1. lanthanum manganese oxide LaMn2O6 (space group P-31m): PBEsol volume per atom 12 Å3/atom
2. BaCaIn2Al2Te8 (space group P422): r2SCAN volume per atom 36 Å3/atom
3. intermetallic Pd3In (space group Pm-3m), under uniaxial strain of +1% in the [001] direction: PBEsol volume per atom 16 Å3/atom
4. K2PbGeBr6 (space group R3), pressure: 3 GPa: r2SCAN volume per atom 31 Å3/atom
5. intermetallic PtAg3 (space group Pm-3m), (111) in-plane biaxial strain of -1%: r2SCAN volume per atom 16 Å3/atom
6. intermetallic Pd2CuZn (space group P4mm): OFR2 volume per atom 13 Å3/atom